Formula & Symmetry & Case & Theory & Result \\
\hline
TaNbMo₆ & P4/mmm & 2 + 2 superlattice & r2SCAN meta-GGA & density 10.90 g/cm³; mean distance to the nearest neighbour 2.757 Å; lattice constant a 4.505 Å; lattice constant c 12.75 Å; mean distance from Nb to its 8 nearest neighbours 2.758 Å; mean distance from Ta to its 8 nearest neighbours 2.760 Å \\
Mn₂Rh₂Co₂AlGa & P4̄m2 & 2 + 2 superlattice & DFT (PBEsol) & density 8.950 g/cm³; mean distance to the nearest neighbour 2.515 Å; lattice constant a 4.112 Å; lattice constant c 11.64 Å; mean distance from Ga to its 8 nearest neighbours 2.522 Å; mean distance from Al to its 8 nearest neighbours 2.515 Å \\
NiSnBiSb & Pm & 1 + 1 superlattice & r2SCAN meta-GGA & density 7.155 g/cm³; mean distance to the nearest neighbour 2.590 Å; lattice constant a 7.306 Å; lattice constant b 4.204 Å; lattice constant c 7.678 Å; β of the conventional cell 90.21 ° \\
TiVB2 & P21/c & 2 + 2 superlattice & r2SCAN meta-GGA & density 5.109 g/cm³; mean distance to the nearest neighbour 2.020 Å; lattice constant a 5.976 Å; lattice constant b 4.447 Å; lattice constant c 5.892 Å; β of the conventional cell 90.00 ° \\
Pd₂S & P6₃/mmc & - & r2SCAN meta-GGA & density 8.516 g/cm³; mean distance to the nearest neighbour 2.456 Å; lattice constant a 3.503 Å; lattice constant c 8.986 Å; mean distance from S to its 6 nearest neighbours 2.456 Å \\
Cs2SnGeI6 & R3m & 2 + 2 superlattice & DFT (PBEsol) & density 4.712 g/cm³; mean distance to the nearest neighbour 3.200 Å; lattice constant a 8.461 Å; lattice constant c 41.56 Å; mean distance from Ge to its 3 nearest neighbours 2.912 Å; mean distance from Sn to its 3 nearest neighbours 3.041 Å \\
Mg2Pd3Au3 & P21/m & 2 + 2 superlattice & r2SCAN meta-GGA & density 12.20 g/cm³; mean distance to the nearest neighbour 2.773 Å; lattice constant a 4.934 Å; lattice constant b 5.690 Å; lattice constant c 9.296 Å; β of the conventional cell 90.07 ° \\
CoNiCuSn & Amm2 & 1 + 1 superlattice & DFT (PBEsol) & density 9.791 g/cm³; mean distance to the nearest neighbour 2.520 Å; lattice constant a 4.212 Å; lattice constant b 5.215 Å; lattice constant c 9.262 Å; mean distance from Ni to its 12 nearest neighbours 2.614 Å \\
ZrSnS₄ & I4̄ & - & DFT (PBEsol) & density 3.355 g/cm³; mean distance to the nearest neighbour 2.409 Å; lattice constant a 5.650 Å; lattice constant c 10.49 Å; mean distance from S to its 2 nearest neighbours 2.410 Å \\
HfTiPd₂Ni₂Al₂ & Pmn2₁ & 2 + 2 superlattice & r2SCAN meta-GGA & density 8.770 g/cm³; mean distance to the nearest neighbour 2.597 Å; lattice constant a 4.340 Å; lattice constant b 8.713 Å; lattice constant c 6.114 Å; mean distance from Hf to its 8 nearest neighbours 2.702 Å \\
Ca₂Ni₃CuSiGe & P3m1 & 1 + 1 superlattice & r2SCAN meta-GGA & density 5.034 g/cm³; mean distance to the nearest neighbour 2.474 Å; lattice constant a 4.029 Å; lattice constant c 9.865 Å; mean distance from Si to its 6 nearest neighbours 2.364 Å; mean distance from Ge to its 6 nearest neighbours 2.358 Å \\
ZrTa₃AlSn & Amm2 & 2 + 2 superlattice & r2SCAN meta-GGA & density 11.28 g/cm³; mean distance to the nearest neighbour 2.736 Å; lattice constant a 18.71 Å; lattice constant b 5.433 Å; lattice constant c 9.034 Å; mean distance from Sn to its 10 nearest neighbours 2.846 Å \\
Pd₂AlCu & Pmmm & 3 + 3 superlattice & r2SCAN meta-GGA & density 9.219 g/cm³; mean distance to the nearest neighbour 2.561 Å; lattice constant a 3.391 Å; lattice constant b 4.038 Å; lattice constant c 11.97 Å; mean distance from Cu to its 8 nearest neighbours 2.633 Å \\
TiBrClI₂ & Cmmm & 1 + 1 superlattice & HSE06+D3 & density 4.216 g/cm³; mean distance to the nearest neighbour 2.504 Å; lattice constant a 8.507 Å; lattice constant b 9.876 Å; lattice constant c 7.821 Å; mean distance from Br to its nearest neighbour 2.392 Å \\
HfTiZr₂Ta₄Ge₄ & P4mm & 1 + 1 superlattice & r2SCAN meta-GGA & density 10.84 g/cm³; mean distance to the nearest neighbour 2.745 Å; lattice constant a 3.854 Å; lattice constant c 14.68 Å; mean distance from Hf to its 5 nearest neighbours 2.792 Å; mean distance from Ti to its 5 nearest neighbours 2.768 Å \\
Zr₂PdAuGa₂ & P3̄m1 & 2 + 2 superlattice & r2SCAN meta-GGA & density 9.776 g/cm³; mean distance to the nearest neighbour 2.704 Å; lattice constant a 4.471 Å; lattice constant c 12.27 Å; mean distance from Pd to its 11 nearest neighbours 2.850 Å; mean distance from Au to its 11 nearest neighbours 2.968 Å \\
NbSeS & P3m1 & 1 + 1 superlattice & r2SCAN+D3(BJ) & density 5.511 g/cm³; mean distance to the nearest neighbour 2.514 Å; lattice constant a 3.424 Å; lattice constant c 6.053 Å; mean distance from Se to its 3 nearest neighbours 2.597 Å; mean distance from S to its 3 nearest neighbours 2.473 Å \\
Cs₂AuCuTe₂ & C2/m & - & HSE06 hybrid DFT & density 4.797 g/cm³; mean distance to the nearest neighbour 2.979 Å; lattice constant a 16.75 Å; lattice constant b 5.787 Å; lattice constant c 5.583 Å; β of the conventional cell 90.35 ° \\
Co₄Rh & I4/m & - & r2SCAN meta-GGA & density 9.649 g/cm³; mean distance to the nearest neighbour 2.506 Å; lattice constant a 5.709 Å; lattice constant c 3.577 Å; mean distance from Co to its 12 nearest neighbours 2.543 Å \\
GdErB₃C₂ & Pmmm & 2 + 2 superlattice & DFT (PBEsol) & density 7.633 g/cm³; mean distance to the nearest neighbour 1.768 Å; lattice constant a 3.355 Å; lattice constant b 3.626 Å; lattice constant c 13.63 Å; mean distance from Gd to its 10 nearest neighbours 2.631 Å \\
PdPtTe₂ & P3̄m1 & 3 + 3 superlattice & r2SCAN meta-GGA & density 10.59 g/cm³; mean distance to the nearest neighbour 2.805 Å; lattice constant a 4.201 Å; lattice constant c 17.14 Å; mean distance from Pt to its 8 nearest neighbours 2.820 Å; mean distance from Pd to its 8 nearest neighbours 2.831 Å \\
Ni2TeSe3S3 & P-31m & 2 + 2 superlattice & DFT (PBEsol) & density 5.939 g/cm³; mean distance to the nearest neighbour 2.361 Å; lattice constant a 6.425 Å; lattice constant c 9.042 Å; mean distance from Se to its 2 nearest neighbours 2.456 Å; mean distance from S to its 2 nearest neighbours 2.239 Å \\
ScAlTe2 & P-3m1 & 4 + 4 superlattice & r2SCAN meta-GGA & density 5.240 g/cm³; mean distance to the nearest neighbour 2.939 Å; lattice constant a 4.115 Å; lattice constant c 28.28 Å; mean distance from Sc to its 6 nearest neighbours 2.945 Å; mean distance from Al to its 6 nearest neighbours 2.979 Å \\
RuPtCoNi2Al3 & R3m & 2 + 2 superlattice & DFT (PBEsol) & density 9.214 g/cm³; mean distance to the nearest neighbour 2.485 Å; lattice constant a 4.122 Å; lattice constant c 40.68 Å; mean distance from Ru to its 8 nearest neighbours 2.518 Å; mean distance from Pt to its 8 nearest neighbours 2.544 Å \\
GeIBr & P3m1 & 1 + 1 superlattice & r2SCAN+rVV10 & density 4.800 g/cm³; mean distance to the nearest neighbour 2.886 Å; lattice constant a 4.119 Å; lattice constant c 6.581 Å; mean distance from I to its 3 nearest neighbours 2.977 Å; mean distance from Br to its 3 nearest neighbours 2.840 Å \\
YAgGe & P6₃/mmc & - & r2SCAN meta-GGA & density 7.003 g/cm³; mean distance to the nearest neighbour 2.764 Å; lattice constant a 4.433 Å; lattice constant c 7.507 Å; mean distance from Ge to its 3 nearest neighbours 2.559 Å \\
HfVSe4 & P-3m1 & 1 + 1 superlattice & rev-vdW-DF2 & density 6.764 g/cm³; mean distance to the nearest neighbour 2.591 Å; lattice constant a 3.587 Å; lattice constant c 12.02 Å; mean distance from Hf to its 6 nearest neighbours 2.647 Å; mean distance from V to its 6 nearest neighbours 2.536 Å \\
PdAu & P3̄m1 & 3 + 3 superlattice & r2SCAN meta-GGA & density 15.38 g/cm³; mean distance to the nearest neighbour 2.725 Å; lattice constant a 4.535 Å; lattice constant c 5.517 Å; mean distance from Au to its 8 nearest neighbours 2.776 Å; mean distance from Pd to its 8 nearest neighbours 2.767 Å \\
CsRbAgCuTe₂ & P3m1 & 1 + 1 superlattice & HSE06 hybrid DFT & density 5.128 g/cm³; mean distance to the nearest neighbour 3.086 Å; lattice constant a 4.693 Å; lattice constant c 10.95 Å; mean distance from Cs to its 12 nearest neighbours 3.928 Å; mean distance from Rb to its 12 nearest neighbours 3.777 Å \\
Ta₂NiIrP₂ & Pmn2₁ & 2 + 2 superlattice & r2SCAN meta-GGA & density 13.67 g/cm³; mean distance to the nearest neighbour 2.394 Å; lattice constant a 3.676 Å; lattice constant b 6.233 Å; lattice constant c 7.152 Å; mean distance from Ir to its 12 nearest neighbours 2.713 Å \\
MoCo2Ga & I4/mmm & - & DFT (PBEsol) & density 9.750 g/cm³; mean distance to the nearest neighbour 2.547 Å; lattice constant a 3.732 Å; lattice constant c 6.935 Å; mean distance from Co to its 12 nearest neighbours 2.578 Å \\
Ni₂TeS₆ & P3̄1m & - & DFT (PBEsol) & density 4.848 g/cm³; mean distance to the nearest neighbour 2.337 Å; lattice constant a 6.060 Å; lattice constant c 4.711 Å; mean distance from S to its 2 nearest neighbours 2.307 Å \\